First-principles data

MACE-MPA-0 (machine-learned potential) predicts that Nb3Co4Cu (space group I4/mmm) (on the lattice of Nb3Ru4Cu) has a lowest Γ-point phonon frequency excluding acoustic modes (imaginary reported as negative) of -47.64 cm-1.
GGA-PBEsol gives ZnTe (space group P4_2/mnm) (remark: doubtful: two programs disagree under PBEsol) a lowest Γ-point phonon frequency excluding acoustic modes (imaginary reported as negative) of 11.39 cm-1.
GGA-PBEsol predicts that Pb2Ge2SeSTe2 (space group Pm) has a lowest Γ-point phonon frequency excluding acoustic modes (imaginary reported as negative) of -48.83 cm-1.
r2SCAN+rVV10 gives Sn2Se (space group Cmcm) (2 GPa) a lowest Γ-point phonon frequency excluding acoustic modes (imaginary reported as negative) of -30.15 cm-1.